Simulation summary

We ran HISS + one-dimensional multiphonon theory with HSE06 coupling on a Si interstitial in 4H-SiC (total magnetization (μB): 1 for q = +1, 0 for q = 0) (remark: a lower state was found; one charge is never the lowest (negative U); from an extrapolated curve; other routes probably dominate; such values missed their lab check badly, and real capture can be far faster) and found that its direct multiphonon hole capture cross-section at room temperature, charge state 0 is 1.4e-24 cm². We ran DD-r²SCAN + one-dimensional multiphonon theory with HSE06 coupling on a complex of an Al-for-Hf substitution and interstitial H in monoclinic HfO2 (space group P2_1/c) (spin-polarized, total moment 1 μB at charge state -1 and 0 μB at charge state -2, not the lowest-energy structure but a metastable one at charge state -1) (remark: one charge is never the lowest (negative U); it has rearranged away from the named sites; one vibration describes it poorly; the host also self-traps holes; other routes probably dominate; near or past the s-wave limit, so it only shows fast capture; depends on where the coupling is taken; such values missed their lab check badly, and real capture can be far faster) and found that its direct multiphonon hole capture cross-section at room temperature, charge state -2 is 7.7e-19 cm². We ran HISS + one-dimensional multiphonon theory with HSE06 coupling on a S-for-O substitution in monoclinic InGaZnO4 (space group P2/m) (cations ordered, O site, first shell of 2 Ga + 2 Zn with mean distance 2.03 Å, m_tot = 1 μB at q = +1 and 0 μB at q = 0, metastable (not lowest-energy) state at q = 0) (remark: one charge is never the lowest (negative U); other routes probably dominate; depends on where the coupling is taken; such values missed their lab check badly, and real capture can be far faster) and found that its direct NMP electron capture cross section, 300 K, charge state +1 is 6.5e-24 cm². We ran HISS + one-dimensional multiphonon theory with HSE06 coupling on a Bi-for-In substitution in bixbyite In2O3 (space group Ia-3) (6-fold O-coordinated In site, mean distance 2.19 Å, total magnetic moment 1 μB for q = +1 and 0 μB for q = 0) (remark: near or past the s-wave limit, so it only shows fast capture; such values missed their lab check badly, and real capture can be far faster) and found that its direct NMP electron capture cross section, 300 K, charge state +1 is 3.7e-13 cm².